Computed values

PET-OMAD-S (machine-learned potential) gives Sc₂PS in Pmmn, No. 59 a V/N of 17.6 Å³/atom.

PET-MAD-S 1.6 (machine-learned potential) predicts that VMo₁₁ in Immm, No. 71 has a V/N of 15.5 Å³/atom.

r²SCAN gives Ti₅Ge in Cmmm, No. 65 a V/N of 16.4 Å³/atom.

r²SCAN predicts that BaSr3Hf2Se8 in Pm has a V/N of 31.6 Å³/atom.

PET-OMat-S (machine-learned potential) gives W₂NiP₃ in C2/m, No. 12 a V/N of 14.2 Å³/atom.

r2SCAN+D3(BJ) predicts that La4In2O in I4/mmm has a V/N of 29.8 Å³/atom.

PET-OMat-S (machine-learned potential) predicts that CoPTe in P2₁/c, No. 14 has a V/N of 17.2 Å³/atom.

HSE06 gives Mn5Os in P1 (remark: doubtful: it relaxed to a cell whose proportions differ from the given one's by over 8%) a V/N of 10.9 Å³/atom.

HSE06 predicts that Rh₄BiP₃S₄ in R3, No. 146 has a V/N of 16.0 Å³/atom.

PET-OMat-S (machine-learned potential) gives Au₆AgBi₅In₄ in Fmmm, No. 69 a V/N of 24.0 Å³/atom.

r²SCAN gives RbKMnF6 in F-43m a V/N of 15.9 Å³/atom.

PBEsol gives La₂Zn₃Ag₅ in C2, No. 5 a V/N of 20.7 Å³/atom.